DFT results

With transition-state theory on rev-vdW-DF2//r2SCAN+rVV10, we obtain for the reaction CoCp2 → C10H9Co* + H* (by C-H scission; CoCp2 = bis(cyclopentadienyl)cobalt) at a full inhibitor layer of butanethiol (bound by BuSH → C4H9S* + ½ H2; 5.7 per nm²), less one molecule per cell, on bare ruthenium(0001) (1.57 nm² cell, gas at 10 Pa) (remark: not checked against measurements; assumes that the H is carried off; the inhibitors move aside, over an unknown barrier; with estimated vibrations) a log10 of the net rate per site in s⁻¹, ignoring competing reactions (150 °C) of -6.4, a log10 of the net rate per site in s⁻¹, ignoring competing reactions (250 °C) of -5.3 and a log10 of the net rate per site in s⁻¹, ignoring competing reactions (350 °C) of -4.6.
With transition-state theory on rev-vdW-DF2//r2SCAN+rVV10, we obtain for the reaction Hf(NMe2)4 → HfC8H24N4(H)* (in which the surface's O-H bond parts, with what it took from the surface in brackets; Hf(NMe2)4 = tetrakis(dimethylamido)hafnium) at a full inhibitor layer of butanoic acid (bound by nPrCOOH + OH* → C4H7O2* + H2O; 5.0 per nm²), less one molecule per cell, on amorphous HfO2 with 6.7 OH per nm² (1.19 nm² cell, gas at 10 Pa) (remark: not checked against measurements; one patch of a glass that a learned potential made; with estimated vibrations) a log10 of the rate constant of the reaction from the adsorbed state in s⁻¹ (250 °C) of -0.8.
Calculations on the reaction Cu(dmap)2 → C10H23CuN2O2* + H* (by C-H scission, with the H going to the surface's N; Cu(dmap)2 = bis(1-dimethylamino-2-propoxo)copper) on bare TiN(100) (1.78 nm² cell) with r2SCAN+rVV10 yield a Bader charge of the reacting Ti atom at the transition state of 1.87 e, a Bader charge of the reacting N atom at the transition state of -1.72 e, a Bader charge of the reacting C atom at the transition state of -0.37 e and a Bader charge of the reacting H atom at the transition state of 0.35 e.
With transition-state theory on optB88-vdW//r2SCAN+rVV10, we obtain for the reaction O-[C3H9Si]* + Ir(MeCp)(chd) → O-Ir(chd)* + [C3H9Si]MeCp (Ir(MeCp)(chd) = (1,3-cyclohexadiene)(methylcyclopentadienyl)iridium) at a full inhibitor layer of (dimethylamino)trimethylsilane (bound by SiMe3(NMe2) + H* → SiC3H9* + C2H7N; 0.7 per nm²) on methylated amorphous SiO2 as a model for SiOCH, with 2.8 Si–CH3 nm⁻² and 1.4 OH nm⁻² (1.45 nm² cell, gas at 10 Pa) (remark: not checked against measurements; a higher saddle may lie on the way; one patch of a glass that a learned potential made; the slab may have a lower form; with estimated vibrations) a log10 of the rate constant of the reaction from the adsorbed state in s⁻¹ (250 °C) of -18.0.